K3NbO4 [I-42m] was studied in DFT-LDA (remark: doubtful), where its hole mass (harmonic mean over directions) equals 5.435 m_e.
Within WC, K3SeF [No. 221] (in the K3TeF lattice) is found to have a hole mass (harmonic mean over directions) of 0.877 m_e.
Within DFT (PBEsol), BiVO4 [No. 63] is found to have a hole mass (harmonic mean over directions) of 1.819 m_e and a median energy of the optical transitions of 5.778 eV.
Within DFT (r2SCAN), Ag6AsPS8 [No. 6] is found to have a hole mass (harmonic mean over directions) of 0.932 m_e.
CaSnC2O6 [No. 148] ((0001) biaxial strain, ε = +3%) was studied in DFT-LDA, where its hole mass (harmonic mean over directions) equals 2.237 m_e, its energy relative to the unstrained cell equals 7.353 meV/atom and its mean in-plane stress, positive in tension equals 3.207 GPa.
Within hybrid DFT (HSE06), NiSeO3 [No. 62] (biaxially strained by -4.5% in the (001) plane, cell otherwise fixed) (remark: not the ground state) is found to have a hole mass (harmonic mean over directions) of 2.937 m_e, a largest spin moment on one atom of 1.748 μB, an energy relative to the unstrained cell of 37.10 meV/atom and a mean in-plane stress, positive in tension of -13.42 GPa. When unstrained NiSeO3 (perovskite, Pnma) is measured, the ordered moment is 2.11 μB (for Ni, 2.3 K, neutron powder diffraction).
Within DFT (PBEsol), KAgO2 [No. 47] ((001) biaxial strain, ε = -2%) is found to have a hole mass (harmonic mean over directions) of 1.613 m_e, an energy relative to the unstrained cell of 5.506 meV/atom and a mean in-plane stress, positive in tension of -2.686 GPa.
Within rSCAN, Ca3SeTe2 [No. 164] (in the Ca3STe2 lattice) is found to have a hole mass (harmonic mean over directions) of 0.368 m_e.
Within TASK, GaAl3P3Bi [No. 160] is found to have a hole mass (harmonic mean over directions) of 0.336 m_e.
Within DFT (PBEsol), In2TiBr2I4 [No. 12] is found to have a hole mass (harmonic mean over directions) of 0.483 m_e.
Within mBEEF, C50H48N6Se2 [No. 2] is found to have a hole mass (harmonic mean over directions) of 2.701 m_e.
AcLaTl2Te3Se [No. 12] ((001) biaxial strain, ε = -1%) was studied in DFT (PBEsol), where its hole mass (harmonic mean over directions) equals 0.265 m_e, its energy relative to the unstrained cell equals 1.046 meV/atom and its mean in-plane stress, positive in tension equals -0.469 GPa.
Within rVV10, C38H22 [No. 14] (pressurized to 2 GPa) (remark: doubtful: the cell isn't fully relaxed) is found to have a hole mass (harmonic mean over directions) of 2.182 m_e.
Within DFT (r2SCAN), ordered BeSn0.5Ge0.5P0.5As1.5 [No. 1] (pressurized to 1.5 GPa) is found to have a hole mass (harmonic mean over directions) of 0.218 m_e.
Y2O2Te [No. 139] was studied in vdW-DF-cx, where its hole mass (harmonic mean over directions) equals 0.417 m_e.
Within DFT (PBEsol), NaLa2O3H [No. 71] is found to have a hole mass (harmonic mean over directions) of 2.670 m_e.